Simulation summary

## tantalum molybdenum oxide (Ta2MoO7) [P1, triclinic]
r²SCAN+U+rVV10 results
formation energy: -2.81 eV per atom

## lead titanium oxide (Pb5TiO8) [Cccm, orthorhombic]
r²SCAN+rVV10 results
formation energy: -1.68 eV per atom

## LiBe4In4Al5Si6N20 [Pc, monoclinic]
HSE06 results
formation energy: -1.02 eV per atom

## molybdenum telluride (Mo3Te5) [Pm, monoclinic]
r²SCAN+rVV10 results
formation energy: -0.26 eV per atom

## LaMn2SnBi5 intermetallic [P21/m, monoclinic]
r²SCAN+rVV10 results
formation energy: -0.29 eV per atom

## CuTiO2(TeO3) [P21/c, monoclinic]
r²SCAN+rVV10 results
formation energy: -1.83 eV per atom

## CsIn4Bi3 [R-3c]
r²SCAN+rVV10 results
formation energy: -0.17 eV per atom

## Sc4Mg3Ag3 intermetallic [P4/mmm, tetragonal]
r2SCAN results
formation energy: -0.16 eV per atom

## zinc aluminum nitride (ZnAlN) [Cmc21, orthorhombic]
r2SCAN results
formation energy: -1.04 eV per atom

## manganese arsenide (Mn3As2) [C2/m, monoclinic]
r²SCAN+rVV10 results
formation energy: -0.41 eV per atom

## SnMo2Se5 [P21/m]
r²SCAN+rVV10 results
formation energy: -0.51 eV per atom

## Sm2Co2Si2B [C2/m]
r2SCAN results
formation energy: -0.66 eV per atom

## silver zirconium niobium sulfide (Ag3ZrNbS5) [P1, triclinic]
r²SCAN+rVV10 results
formation energy: -0.92 eV per atom

## manganese palladium phosphide (Mn3PdP4) [P21/m, monoclinic]
r2SCAN results
formation energy: -0.50 eV per atom

## beryllium nitride (Be3N2) [P-3m1, trigonal]
r2SCAN results
formation energy: -0.99 eV per atom
observed: Be3N2 (Ia-3): formation enthalpy = -588.5 kJ/mol, or -1.22 eV/atom (298 K)

## titanium vanadium oxide (Ti2VO6) [P42/mnm, tetragonal]
HSE06 results
formation energy: -2.97 eV per atom

## C4H2O2N4Se9 [C2, monoclinic]
HSE06+D3 results
formation energy: 0.20 eV per atom

## tin silicide (Sn29Si5) [F-43m, cubic]
r2SCAN results
formation energy: 0.10 eV per atom

## D019 Co3Pt
r2SCAN results
formation energy: -0.12 eV per atom

## Ti4CoIr intermetallic [I41/amd, tetragonal]
r2SCAN results
formation energy: -0.53 eV per atom

## Si3B22C4 [Cm, monoclinic]
r2SCAN results
formation energy: -0.03 eV per atom

## PaBC [Cmcm, orthorhombic]
r2SCAN results
formation energy: -0.72 eV per atom

## Nb3InBi intermetallic [P4/nmm, tetragonal]
r²SCAN+rVV10 results
formation energy: -0.07 eV per atom

## YScZrO5 [P21/c]
r2SCAN results
formation energy: -3.81 eV per atom